DFT results

crystal  system  method  remark  result
distorted cubic TaN(100), bare  reaction Hf(NMe2)4 → C8H23HfN4* + H* (by C-H scission, on the surface's metal atoms; Hf(NMe2)4 = tetrakis(dimethylamido)hafnium) at a full inhibitor layer of (dimethylamino)trimethylsilane (bound by SiMe3(NMe2) → SiC5H14N* + ½ H2; 1.9 per nm²), A = 1.54 nm² per cell  rev-vdW-DF2//r²SCAN+rVV10  not checked against measurements; its electronic state is in doubt; the ideal slab's distortion is peculiar to this cell  reaction energy (from the separated reactants to the adsorbed products) -1.26 eV
amorphous MoO3 with 4.1 OH per nm² (a model of molybdenum's native oxide)  reaction O-H* + Ru(EtCp)2 → O-Ru(EtCp)* + EtCpH (Ru(EtCp)2 = bis(ethylcyclopentadienyl)ruthenium) at a full inhibitor layer of butylphosphonic acid (bound by BuPO3H2 + OH* → PC4H10O3* + H2O; 3.4 per nm²), less one molecule per cell,, 1.46 nm² cell  r²SCAN+rVV10  not checked against measurements; one patch of a glass that a learned potential made; the reference layer relaxed to a lower form  reaction energy (from the separated reactants to the separated products) 0.83 eV
O-terminated TiN(111) with 1 ML O on the sites of the next N layer and H on 1/3 of the O atoms  reaction O-H* + Ru(PhEt)(Et-chd) → O-Ru(PhEt)(Et-chd·H)* (Ru(PhEt)(Et-chd) = (1-ethyl-1,4-cyclohexadiene)(ethylbenzene)ruthenium), A = 0.93 nm² per cell  optB88-vdW//r²SCAN+rVV10  not checked against measurements  reaction energy (from the separated reactants to the adsorbed products) -0.87 eV
amorphous SiO2 with 4.1 OH per nm²  reaction [C8H17O3P]H* + MoCl5 → [C8H17O3P]MoCl4* + HCl at a full inhibitor layer of octylphosphonic acid (bound by OctPO3H2 + OH* → PC8H18O3* + H2O; 4.1 per nm²), 1.45 nm² cell  HSE06-D3(BJ)//r²SCAN+rVV10  not checked against measurements; one patch of a glass that a learned potential made; the slab has a lower form  reaction energy (from the separated reactants to the adsorbed products) 0.86 eV; reaction energy (from the separated reactants to the separated products) -0.21 eV
H-terminated Si₀.₅Ge₀.₅(100)-(2×1) (one H per dimer atom)  reaction Si-H* + Ru(EtCp)2 → Si-Ru(EtCp)* + EtCpH (Ru(EtCp)2 = bis(ethylcyclopentadienyl)ruthenium), A = 1.22 nm² per cell  optB88-vdW//r²SCAN+rVV10  not checked against measurements; one random arrangement of the alloy  reaction energy (from the separated reactants to the adsorbed products) 0.63 eV; reaction energy (from the separated reactants to the separated products) 1.88 eV; desorption energy of the gaseous product 1.25 eV
clean (0001) surface of ruthenium  reaction Ru(tmm)(CO)3 → Ru(tmm)(CO)2* + CO* (Ru(tmm)(CO)3 = tricarbonyl(trimethylenemethane)ruthenium) at a full inhibitor layer of diethyl disulfide (bound by Et2S2 → 2 C2H5S*; 2.5 per nm²), less one molecule per cell,, A = 1.57 nm² per cell  r²SCAN+rVV10  not checked against measurements; the inhibitors move aside, over an unknown barrier  reaction energy (from the separated reactants to the adsorbed products) -3.60 eV
amorphous WO3 with 4.1 OH per nm² (a model of tungsten's native oxide)  reaction O-H* + MoCl5 → O-MoCl4* + HCl at a full inhibitor layer of ethanol (bound by EtOH + OH* → C2H5O* + H2O; 3.4 per nm²), 1.46 nm² cell  HSE06-D3(BJ)//r²SCAN+rVV10  not checked against measurements; a surface atom is drawn up, over an unknown barrier; one patch of a glass that a learned potential made  reaction energy (from the separated reactants to the separated products) -0.10 eV
clean (111) surface of copper  reaction C2H5S2* → C2H5S* + S* at a full inhibitor layer of 1,2-ethanedithiol (bound by ethanedithiol → C2H5S2* + ½ H2; 6.1 per nm²), A = 1.48 nm² per cell  r²SCAN+rVV10  this method missed its lab check on layers' densities and losses; the products may lie far above their lowest places  reaction energy (to the adsorbed products) 0.80 eV
clean (110) surface of tungsten  reaction Mo(NMe2)4 → C8H23MoN4* + H* (by C-H scission; Mo(NMe2)4 = tetrakis(dimethylamido)molybdenum) at a full inhibitor layer of aniline (bound by aniline → C6H6N* + ½ H2; 2.7 per nm²), less one molecule per cell,, A = 1.48 nm² per cell  r²SCAN+rVV10  not checked against measurements  reaction energy (from the separated reactants to the adsorbed products) -1.70 eV
aminated monoclinic HfO₂(001) with 3.8 × 10¹⁴ cm⁻² bridging NH₂ and 3.8 × 10¹⁴ cm⁻² bridging OH  reaction MoO2Cl2 → MoO2Cl* + Cl*, A = 1.06 nm² per cell  optB88-vdW//r²SCAN+rVV10  not checked against measurements; the slab has a lower form  reaction energy (from the separated reactants to the adsorbed products) -1.18 eV
wurtzite CoO(0001) with 5.7 bridging OH per nm² (a model of cobalt's native oxide)  reaction [C6H6N]* + MoO2Cl2 → Cl* + [C6H6N]MoO2Cl at a full inhibitor layer of aniline (bound by aniline + OH* → C6H6N* + H2O; 3.6 per nm²), less one molecule per cell,, 1.40 nm² cell  HSE06-D3(BJ)//r²SCAN+rVV10  not checked against measurements; other bonds change too  reaction energy (from the separated reactants to the separated products) -0.42 eV
OH-terminated disordered RuO₂ layer on Ru(0001) at 3.8 OH/nm², modelling native ruthenium oxide  reaction O-H* + MoO2Br2 → O-MoOBr2(OH)*, A = 1.57 nm² per cell  rev-vdW-DF2//r²SCAN+rVV10  not checked against measurements; its electronic state is in doubt; one patch of a glass that a learned potential made; other bonds change too  reaction energy (from the separated reactants to the adsorbed products) -0.88 eV
bare Pt(111)  reaction Ru(cymene)(chd) → C16H21Ru* + H* (by C-H scission; Ru(cymene)(chd) = (1,3-cyclohexadiene)(p-cymene)ruthenium), 1.07 nm² cell  rev-vdW-DF2//r²SCAN+rVV10  not checked against measurements; its electronic state is in doubt  reaction energy (from the separated reactants to the adsorbed products) -2.27 eV
amorphous Si₂N₂O slab bearing NH₂ (1.7 nm⁻²), OH (3.4 nm⁻²) and NH (3.4 nm⁻²)  reaction O-[C3H9Si]* + Hf(NMe2)4 → O-Hf(NMe2)3* + [C3H9Si]NMe2 (Hf(NMe2)4 = tetrakis(dimethylamido)hafnium) at a full inhibitor layer of (dimethylamino)trimethylsilane (bound by SiMe3(NMe2) + H* → SiC3H9* + C2H7N; 2.5 per nm²), A = 1.18 nm² per cell  ωB97M-V//r²SCAN+rVV10  not checked against measurements; its edge-sharing tetrahedra may be unusually reactive; one patch of a glass that a learned potential made; the slab has a lower form  reaction energy (from the separated reactants to the adsorbed products) 0.94 eV; reaction energy (from the separated reactants to the separated products) -0.36 eV
clean (110) surface of tantalum  reaction MoF6 → MoF4* + F* + F* (in which further bonds part too), A = 1.23 nm² per cell  RPBE//r²SCAN+rVV10  not checked against measurements; other bonds change too  reaction energy (from the separated reactants to the adsorbed products) -5.44 eV
clean (0001) surface of cobalt  reaction C4H7O* + H2 → butanal + H* at a full inhibitor layer of butanal (bound by butanal → C4H7O* + ½ H2; 6.1 per nm²), A = 1.47 nm² per cell  RPBE//r²SCAN+rVV10  r2SCAN+rVV10 missed its lab check on layers' densities and losses; the reference surface relaxed to a lower form; the surface rearranged as it relaxed  reaction energy (from the separated reactants to the separated products) -2.25 eV; reaction energy (from the separated reactants to the separated products, with the surface annealed) -2.12 eV